DFT results

## oxygen vacancy occupied by one hydrogen atom in amorphous InGaZnO$_{4}$ (quench rate 3 K/ps), defect charge -1, H bridging In and Zn at 1.78 and 1.86 Å respectively, H to nearest O 2.67 Å
DFT-r2SCAN results
remark: a learned potential made the glass; this method's wavenumbers just missed their lab check
highest harmonic vibrational frequency of H: 1612 1/cm
H Bader charge: -0.39 e

## the gas-phase dissociation ZrCl3(OSiMe3) → ZrCl3 + OSiMe3
PBE0-D3(BJ)//ωB97X-D3(BJ) results
remark: not checked against measurements
bond dissociation energy (BDE) at 0 K: 5.66 eV

## amorphous indium gallium zinc oxide with an atomic ratio of In:Ga:Zn = 1:1:2, In atom (bonded to 5 O; 2.46 Å from the defect) at interstitial H (charge -1; as a hydroxyl; nearest metals Zn at 2.3 Å, In at 2.5 Å, In at 2.8 Å, Zn at 2.8 Å and Ga at 3.1 Å)
DFT-r2SCAN results
remark: such values missed their lab check, which had only other elements; a learned potential made the glass; it may ionize in a larger cell; metals trap two of the electrons, and in HSE06 such forms are almost never as stable as charge +1; includes a lasting rearrangement of the glass
indium-115 quadrupolar coupling C_Q: 269 MHz
η (EFG): 0.46

## CH$_{3}$C(C)C(CH)(CH$_{3}$)O* + O* → CH$_{3}$C(C)C(C)(CH$_{3}$)O* + OH* step on the (0001) surface of Ru
harmonic transition-state theory on r2SCAN+rVV10//rev-vdW-DF2 results
remark: the same calculation in rev-vdW-DF2 missed its lab check on barriers
log10 of the forward reaction rate per site in s⁻¹ at unit coverages and 200 °C: -2.1
log10 of the forward reaction rate per site in s⁻¹ at unit coverages and 300 °C: 0.7
log10 of the forward reaction rate per site in s⁻¹ at unit coverages and 400 °C: 2.6
log10 of the backward rate constant in site⁻¹ s⁻¹ at 300 °C and unit coverages: 3.2

## amorphous SiO2 with 4.1 OH per nm², bis(ethylcyclopentadienyl)ruthenium adsorbed on a full inhibitor layer of bis(dimethylamino)dimethylsilane (bound by SiMe2(NMe2)2 + H* → SiC4H12N* + C2H7N; 2.1 per nm²), less one molecule per cell,, 1.45 nm² cell, gas at 10 Pa
transition-state theory on ωB97M-V//r2SCAN+rVV10 results
remark: not checked against measurements; one patch of a glass that a learned potential made; the reference layer relaxed to a lower form; the slab has a lower form; with estimated vibrations
log10 of the equilibrium fractional coverage by the intact molecule at 250 °C, ignoring reactions: -4.4

## Al_5 cluster on uncovered β-Si$_{3}$N$_{4}$(0001), best structure from the search, no reaction with the substrate
r2SCAN+rVV10 results
remark: this method missed its lab check; the surface is metastable, as it has a lower form
formation energy per metal atom (reference: bulk metal): -0.76 eV
cluster binding energy per atom with respect to atoms in vacuum (> 0 if bound): 4.50 eV
E$_{frag}$ (3 + 2 atoms, fragments adsorbed): -0.45 eV

## gas-phase reaction Hf(CH3)2Cp2 + Si(OH)(CH3)(OSiH3)2 → Hf(OSi(CH3)(OSiH3)2)(CH3)2Cp + CpH, second reactant: a molecular model of a silanol beside a methyl; surface modeled: a low-k organosilicate
transition-state theory with Eckart tunneling on r2SCAN-D4//ωB97X-D3(BJ) results
remark: not checked against measurements; part of the path wasn't followed, so the barrier may be higher
log10 k at 100 °C (high-pressure limit, k in cm³ molecule⁻¹ s⁻¹): -22.7
log10 k at 200 °C (high-pressure limit, k in cm³ molecule⁻¹ s⁻¹): -21.6
log10 k at 300 °C (high-pressure limit, k in cm³ molecule⁻¹ s⁻¹): -20.9
log10 k at 400 °C (high-pressure limit, k in cm³ molecule⁻¹ s⁻¹): -20.3

## aqueous-phase Si–N bond breaking by H$_{3}$PO$_{4}$ in silicon nitride modeled by the SiH(OH)$_{2}$-NHSiH$_{3}$ cluster, 3 additional explicit water molecules, 1 M etchant, associative mechanism
ωB97M-V/SMD//B3LYP-D4 results
remark: this method missed its lab check
electronic energy of the entrance-channel complex relative to the separated-reactant asymptote: -43.3 kJ mol⁻¹
electronic energy of the first transition state (Si–O bond formation with hydrogen transfer) with respect to the isolated reactants: -32.5 kJ mol⁻¹
electronic energy of the adduct intermediate relative to the separated reactants: -78.8 kJ mol⁻¹
electronic energy of the second transition state (Si–N bond breaking) with respect to the isolated reactants: -63.6 kJ mol⁻¹
E$_{elec}$(PC) rel. to isolated reactants: -112.3 kJ mol⁻¹

## gas-phase reaction TiMe(NMe2)3 → Ti(NMe2)3 + Me
CCSD(T)//PBE0-D3(BJ) results
bond dissociation enthalpy (BDE) at 298 K: 283.1 kJ mol⁻¹

## a-Si:H supercell of composition H$_{12}$Si$_{108}$ (hydrogen atomic fraction 10%), one Ne atom, in one cell's bottleneck window, ringed by 9 Si atoms, centered 2.25 Å from the nearest glass atom before guest insertion, minimum Ne–Si separation 2.47 Å
rev-vdW-DF2 on r2SCAN+rVV10 geometries results
remark: not checked against measurements; a learned potential made the glass
gas permeation barrier, taken as the maximum insertion energy along the easiest path through the glass with respect to the free gas: 2.62 eV
diffusion activation energy E$_{D}$ (maximum along the most favourable pathway through the glass, measured from the most stable site): 2.60 eV

## HfO2 (Pca21), interstitial H next to interstitial O, charge +1, at a 3-fold site of O, C1 symmetry
DFT-r2SCAN results
remark: the structure may be metastable in r2SCAN
hydrogen–oxygen bond distance in the defect center: 0.970 Å
H···A distance (A = nearest acceptor faced by the defect H, here O): 2.108 Å
length of the defect's O-O bond: 1.450 Å
total spin moment m$_{spin}$: 0 μ_B

## Ge-Ge bond cleavage in Ge(GeH$_{3}$)$_{2}$(OH)-GeH$_{3}$ (a cluster model of germanium) by HF$_{2}$⁻ in aqueous solution, 3 additional explicit water molecules, 1 M etchant, direct pathway without adduct formation
ωB97M-V/C-PCM//B3LYP-D4 results
remark: this method missed its lab check; ωB97M-V's barriers for Ge and SiGe are far above those from measured etch rates
Gibbs free energy barrier at 25 °C (largest rise from the reactants or any preceding minimum): 134.0 kJ mol⁻¹
log10 of the Eyring rate constant per bond (s⁻¹) at 25 °C and 1 M etchant: -10.7

## gas-phase dissociative ionization e⁻ + Mg(NH2)(NEtMe) → Mg(NH2) + NEtMe⁺ (rearranged) + 2 e⁻
PBE0-D3(BJ)//ωB97X-D3(BJ) results
remark: not checked against measurements
thermochemical threshold E$_{th}$(0 K): 8.03 eV

## MoOCl$_{3}$ + SiH$_{4}$ → MoO(SiH$_{3}$)Cl$_{2}$ + HCl (silylation, gas phase)
PW6B95-D3(BJ)//ωB97X-D3(BJ) results
remark: not checked against measurements
H(products) − H(reactants) at 298 K: 60.4 kJ mol⁻¹

## non-crystalline Si$_{2}$N$_{2}$O, reaction Si-O + H2O → Si-OH + H-O of one molecule with one Si-O bond, attack at the Si of one SiO1N3 unit, 1.64 Å bond taken as typical, leaving O shared by 2 Si with a bridging angle of 128°
PBE0-D3(BJ) on r2SCAN+rVV10 geometries results
remark: a learned potential made the glass; the attacked bond doesn't fully break
theoretical band gap E$_{g}$ at Γ for the transition structure: 5.25 eV
theoretical band gap E$_{g}$ of the simulation cell (Γ point, product): 5.39 eV

## OH-terminated amorphous TiO$_{2}$ (4.1 OH nm⁻²), reaction MoCl5 → MoCl4* + Cl* at a full inhibitor layer of bis(dimethylamino)dimethylsilane (bound by SiMe2(NMe2)2 + H* → SiC4H12N* + C2H7N; 2.0 per nm²), slab cell with a surface area of 1.46 nm²
HSE06-D3(BJ)//r2SCAN+rVV10 results
remark: not checked against measurements; its electronic state is in doubt; one patch of a glass that a learned potential made; the adsorbed precursor is ionized, so this holds only at about one per cell
ΔE‡ (from the adsorbed state): 0.21 eV

## Fe_Se in free-standing monolayer 2H-WSe$_{2}$
rev-vdW-DF2 results
q at E$_{F}$ = E$_{VBM}$ + E$_{g}$/2: 0.00 e

## hydrogenated amorphous silicon carbonitride (SiCN:H) with 39% H (modelled as Si36N22C28H54), reaction Si-CH3 + H2S → Si-SH + CH4 of one molecule with one Si-CH3 bond, at one 1.87 Å bond picked for a low product, with the attacked Si bonded to 2 N and 2 C, and the leaving C to 3 H and 1 Si at angles of 109°, 110° and 114° to the bond
r2SCAN on r2SCAN+rVV10 geometries results
remark: not checked against measurements; the glass is a bond-switching model
energy of the pre-reaction complex relative to the gas-phase molecule and the bare glass: 0.08 eV

## bare TiN(100), reaction MoO2Cl2 → MoO2Cl* + Cl* (dissociative adsorption), 1.16 nm² cell
transition-state theory on RPBE//r2SCAN+rVV10 results
remark: r2SCAN+rVV10 missed its lab check on barriers
log10(k/s⁻¹) from the adsorbed state at 100 °C: 2.2
log10(k/s⁻¹) from the adsorbed state at 200 °C: 4.4
log10(k/s⁻¹) from the adsorbed state at 300 °C: 5.8
log10(k/s⁻¹) from the adsorbed state at 400 °C: 6.8

## cation-anion co-doped m-HfO$_{2}$ (P21/c), Sc on 6.25% of cation sites, F on 3.12% of anion sites, stress-free, Hf$_{30}$Sc$_{2}$O$_{62}$F$_{2}$ SQS supercell, one configuration
DFT-PBEsol results
one third of the trace of the static dielectric tensor at fixed strain: 17.9
lowest principal low-frequency permittivity at constant strain, electronic plus ionic: 14.9
intermediate principal static κ at fixed strain: 18.6
highest principal static relative permittivity at constant strain: 20.2

## an O vacancy near the interface of Al2O3 on cation-terminated In0.5Ga0.5As(001), 4.5 Å into the amorphous Al2O3 from interface 2, the lower cation-terminated (001) face of In0.5Ga0.5As against Al2O3, at a site bonded to 3 Al, Fermi level at the VBM of In0.5Ga0.5As, against O2 molecules
DFT-r2SCAN results
remark: one site in one model; a lower structure may be missing; not checked against measurements
defect formation energy in charge state +2: 3.43 eV

## an isolated pair of neutral N and Fe atoms, lowest electronic state found, relative to the separate atoms
scalar-relativistic r2SCAN results
remark: not checked against measurements
interatomic potential energy U(r) at r = 0.9 Å: 28.18 eV
interatomic potential energy U(r) at r = 1 Å: 14.24 eV
interatomic potential energy U(r) at r = 1.1 Å: 6.145 eV
interatomic potential energy U(r) at r = 1.2 Å: 1.532 eV
interatomic potential energy U(r) at r = 1.3 Å: -1.098 eV
interatomic potential energy U(r) at r = 1.4 Å: -2.507 eV

## a parallel bilayer of BN sliding from Ab Bc to Ab Ca stacking, under a vertical pressure of 4 GPa, sites lettered from the bottom, anions in capitals
rev-vdW-DF2 results
remark: not checked against measurements; sensitive to the choice of valence shells
FK-model line energy of a shear stacking boundary: 1.029 eV/nm
FK-model line energy of a tensile stacking boundary: 1.647 eV/nm
Frenkel–Kontorova width of a tensile-type domain wall: 7.59 nm

## gas-phase electron-impact dissociative ionization e + SiFClBrI → SiFBrI⁺ + Cl + 2e
B2GP-PLYP-D3(BJ)//ωB97X-D3(BJ) results
remark: not checked against measurements
thermochemical threshold E$_{th}$(0 K): 12.21 eV

## regular Si-N bond near the interface of Si3N4 on the polar faces of GaN, 1.1 Å into the amorphous Si3N4 from interface 2, the N face, (000-1), of GaN against Si3N4, total charge 0, reaction: Si-N + H2O → Si-OH + H-N
HISS results
remark: one path at one site in one model; the bonds that change differ from those named; an end point may not be fully relaxed; may include a change elsewhere in the stack; not checked against measurements
ΔE$_{IS}$ vs. neutral site + H$_{2}$O(g): -0.07 eV

## CW (P$\bar{6}$m2), isolated [0001] wire in vacuum, 1.06 nm in diameter,, W$_{12}$C$_{12}$ per period, 24 atoms in total
RPBE on rescaled r2SCAN geometries results
remark: functionals differ widely on its moments
maximum atomic magnetic moment: 0.09 μ_B
algebraically smallest magnetic moment on any atom (largest moment defined as positive): -0.09 μ_B
Σμ_i over all atoms in the 24-atom cell: 0.00 μ_B

## gallium zinc oxide (amorphous, 1 Ga per 5 Zn), O atom (neighbours Ga at 1.87 Å (which has 4 O), Zn at 1.90 Å (3 O), Zn at 2.01 Å (5 O), Zn at 2.20 Å (5 O); 3.04 Å from the defect) at an O vacancy (charge +1; the missing O was bonded to 4 Zn; nearest metals Zn at 1.8 Å, Zn at 1.9 Å, Zn at 2.0 Å, Zn at 2.4 Å and Zn at 3.1 Å)
LAK on r2SCAN geometries results
remark: a learned potential made the glass; this form is never the stable one in HSE06
atomic s spin population ρ$_{s}$ in the PAW sphere: 0.004 electrons
n$_{p}$↑ − n$_{p}$↓ within the atomic PAW sphere: 0.053 electrons

## the reaction PH2* → PH* + H* on Ni/Si-terminated NiSi(111)
harmonic transition-state theory on r2SCAN+rVV10//rev-vdW-DF2 results
remark: the same calculation in rev-vdW-DF2 missed its lab check on barriers; the surface itself rearranges
200 °C forward rate constant, log10(k/s⁻¹): 10.9
300 °C forward rate constant, log10(k/s⁻¹): 11.2
400 °C forward rate constant, log10(k/s⁻¹): 11.4
log10 of the backward rate constant in site⁻¹ s⁻¹ at 300 °C and unit coverages: 5.4

## interstitial N$_{2}$ molecule in a-InGaO with In:Ga = 1:2, relative to N$_{2}$ gas with E$_{F}$ at the conduction band minimum, for a void-adjacent site whose q = 0 configuration is molecular N$_{2}$ with neither N metal-bound
HISS results
remark: a learned potential made the glass; not checked against measurements; without dispersion; one site in one model
formation energy in charge state 0: 2.47 eV

## monoclinic ZrO2 (P21/c), vacancy of O, on the O site with 4 Zr neighbours at a mean 2.21 Å, net spin 1 μB at charge +1 and 0 μB at charge 0, in a metastable form at charge +1
HSE06 + one-dimensional multiphonon theory results
remark: other routes probably dominate; near or past the s-wave limit, so it only shows fast capture; such values missed their lab check badly, and real capture can be far faster
electron trapping cross-section at 300 K, direct multiphonon mechanism, trap charge +1 before capture: 3.1e-15 cm²
electron trapping cross-section at 150 K, direct multiphonon mechanism, trap charge +1 before capture: 3.1e-15 cm²
electron trapping cross-section at 450 K, direct multiphonon mechanism, trap charge +1 before capture: 4e-15 cm²
electron capture coefficient C$_{n}$ at 300 K by direct multiphonon capture, initial charge state +1: 2.1e-08 cm³/s
apparent activation energy for thermally activated electron capture, from σ$_{n}$(T) near 300 K, capture at charge +1: 0.01 eV

## cleavage of the GeH(OH)$_{2}$–OH bond in gas-phase GeH(OH)$_{3}$
ωB97M-V//ωB97X-D3(BJ) results
remark: not checked against measurements
bond dissociation energy (BDE) at 0 K: 4.46 eV

## the transition state of the gas-phase protolysis MoO2Cl2 + (CH3)2NNH2 → MoO2(CH3N(CH3)NH)Cl + HCl, singlet path
ωB97X-D3(BJ) results
breaking molybdenum–chlorine bond distance: 3.31 Å
bond order (Mayer) of the Mo–Cl bond undergoing cleavage: 0.19
breaking hydrogen–nitrogen bond distance: 1.21 Å
bond order (Mayer) of the H–N bond undergoing cleavage: 0.48
Mo···N separation in the nascent bond: 2.11 Å
Mayer bond order of the forming Mo-N bond: 0.99